bare silicon (001) wafer surface, 2×1 reconstructed, reaction P(SiH3)3(g) → P(SiH3)2* + SiH3* (dissociative adsorption; the two halves go to the two atoms of one dimer) at whichever two nearby dimer atoms give the lowest path (bare Si and bare Si), 2.36 nm² cell by transition-state theory on RPBE//r²SCAN+rVV10 (remark: r2SCAN+rVV10 missed its lab check on barriers; a lower path may exist) => log10 of the rate constant of crossing the barrier in s⁻¹ (from the adsorbed state, 400 °C) 11.5, log10 of the rate constant of crossing the barrier in s⁻¹ (from the adsorbed state, 600 °C) 11.9, log10 of the rate constant of crossing the barrier in s⁻¹ (from the adsorbed state, 800 °C) 12.1, log10 of the rate constant of crossing the barrier in s⁻¹ (from the adsorbed state, 1000 °C) 12.2
2×1-reconstructed Si(001), otherwise H-terminated, reaction SiH2CH3* + H* → SiH2* + CH4(g) (elimination from an adsorbed fragment; the group's CH3 leaves with the other site's H) at neighbouring atoms of two dimers in one row (Ge-SiH2CH3 and Ge-H), 2.36 nm² cell by transition-state theory on HSE06-D3(BJ)//r²SCAN+rVV10 (remark: not checked against measurements) => log10 of the rate constant of crossing the barrier in s⁻¹ (400 °C) -5.8, log10 of the rate constant of crossing the barrier in s⁻¹ (600 °C) -1.6, log10 of the rate constant of crossing the barrier in s⁻¹ (800 °C) 1.1, log10 of the rate constant of crossing the barrier in s⁻¹ (1000 °C) 2.9
AlN(10-10) terminated by Al–NH2 and N–H groups (one per surface Al and N, respectively), reaction NH2* + H2S → SH* + NH3 (surface group's replacement), 0.93 nm² cell by transition-state theory on rev-vdW-DF2//r²SCAN+rVV10 (remark: not checked against measurements) => log10 of the rate constant of crossing the barrier in s⁻¹ (from an intermediate, 300 °C) 2.4, log10 of the rate constant of crossing the barrier in s⁻¹ (from an intermediate, 400 °C) 3.9
α-cristobalite SiO2(101) with 4.9 × 10¹⁴ NH2 groups per cm², reaction N-H* + AlMe2(OiPr) → N-AlMe(OiPr)* + CH4 (first ligand exchange), 1.63 nm² cell by transition-state theory on ωB97M-V//r²SCAN+rVV10 with a CCSD(T) cluster correction (remark: r2SCAN+rVV10 missed its lab check on barriers; the surface is metastable, as it has a lower form) => log10 of the rate constant of crossing the barrier in s⁻¹ (from the adsorbed state, 100 °C) -6.9, log10 of the rate constant of crossing the barrier in s⁻¹ (from the adsorbed state, 200 °C) -2.9, log10 of the rate constant of crossing the barrier in s⁻¹ (from the adsorbed state, 300 °C) -0.3, log10 of the rate constant of crossing the barrier in s⁻¹ (from the adsorbed state, 400 °C) 1.5
2×1-reconstructed Si(001), otherwise H-terminated, reaction Ge2H6(g) → GeH3* + GeH3* (dissociative adsorption; GeH3 goes to the Si atom and GeH3 to the C atom) at the two atoms of one dimer (bare Si and bare C), 2.36 nm² cell by transition-state theory on HSE06-D3(BJ)//r²SCAN+rVV10 (remark: r2SCAN+rVV10 missed its lab check on barriers) => log10 of the rate constant of crossing the barrier in s⁻¹ (from the adsorbed state, 800 °C) 10.0, log10 of the rate constant of crossing the barrier in s⁻¹ (from the adsorbed state, 1000 °C) 10.4
uncovered Ru(0001) surface, reaction W(CO)5* → W(CO)4* + CO* (further dissociation; following W(CO)6 → W(CO)5* + CO*; the grafted W is bonded to four Ru of the surface), 1.01 nm² cell by transition-state theory on rev-vdW-DF2//r²SCAN+rVV10 (remark: not checked against measurements; the saddle may be that of another motion) => log10 of the rate constant of crossing the barrier in s⁻¹ (from an intermediate, 100 °C) 8.5, log10 of the rate constant of crossing the barrier in s⁻¹ (from an intermediate, 200 °C) 9.5, log10 of the rate constant of crossing the barrier in s⁻¹ (from an intermediate, 300 °C) 10.1, log10 of the rate constant of crossing the barrier in s⁻¹ (from an intermediate, 400 °C) 10.6
hydroxylated HfO2(-111) in the monoclinic phase, with terminal OH at 2.3 per nm², bridging OH at 2.3 per nm² and H2O at 2.3 per nm², etch step *Hf + *OH + HF(g) → *Hf-F + H2O(g) (HF turning OH into H2O), 1.31 nm² cell by transition-state theory on RPBE//r²SCAN+rVV10 (remark: not checked against measurements; the products lie above the transition state) => log10 of the rate constant of crossing the barrier in s⁻¹ (from the adsorbed state, 25 °C) 8.5, log10 of the rate constant of crossing the barrier in s⁻¹ (from the adsorbed state, 250 °C) 10.2, log10 of the rate constant of crossing the barrier in s⁻¹ (from the adsorbed state, 600 °C) 11.1
one-OH-one-H-per-dimer Ge(100)-(2×1) with all OH on the same side of the row, etch step (*Ge)2(*GeH)Ge(OH) + HF(g) + H2O(g) → (*Ge)2(*GeH)GeF + H2O(g) + H2O(g) (HF replacing OH, with H2O as the proton's relay), at a site where one Ge atom starts bonded to O at 1.80, Ge at 2.44, Ge at 2.45, Ge at 2.51 Å, 1.28 nm² cell by transition-state theory on ωB97M-V//r²SCAN+rVV10 with a CCSD(T) cluster correction (remark: r2SCAN+rVV10 missed its lab check on barriers; the products lie above the transition state) => log10 of the rate constant of crossing the barrier in s⁻¹ (from the adsorbed state, 25 °C) 0.0, log10 of the rate constant of crossing the barrier in s⁻¹ (from the adsorbed state, 250 °C) 5.3, log10 of the rate constant of crossing the barrier in s⁻¹ (from the adsorbed state, 600 °C) 8.0